Simulation summary

Within HSE06, a (010)-oriented PtSeTe surface (No. 12) (8.0 Å film) is found to have a calculated band gap of 0.00 eV.

a (100)-oriented Ru₂PtCuAl₂ surface (No. 65) (8.3 Å film) was studied in HISS+SOC, where its calculated band gap equals 0.00 eV.

Ta₃Mo₄ (No. 166) was studied in HISS, where its calculated band gap equals 0.00 eV.

TiTa2NbMo4 (R-3m) was studied in HSE12, where its calculated band gap equals 0.00 eV.

Within HSE06, V₄MnAl (No. 123) is found to have a calculated band gap of 0.00 eV.

Within TPSS, Ir₁₀CoAu (No. 12) is found to have a calculated band gap of 0.00 eV.

Within LDA, MnFePtNi₉ (No. 38) is found to have a calculated band gap of 0.00 eV.

a (11-20)-oriented Pd₂TeSe₆ surface (No. 162) (10.1 Å film) was studied in PBEsol (remark: doubtful: the gap is so narrow that the bands may be crossed or inverted), where its calculated band gap equals 0.02 eV.

Within HSE06, Ag2In5Sn (Cm) is found to have a calculated band gap of 0.00 eV.

Within r2SCAN+SOC, a (11-20)-oriented BaSrPd₂P₂ surface (No. 164) (4.1 Å film) is found to have a calculated band gap of 0.00 eV.

Within HSE12s, the (001) surface of Sc2ZrN3 (Immm) (9.5 Å film) is found to have a calculated band gap of 0.00 eV.

Within r2SCAN+rVV10, Tl2ReCl2Br4 (C2/m) (remark: not the ground state) is found to have a calculated band gap of 1.25 eV.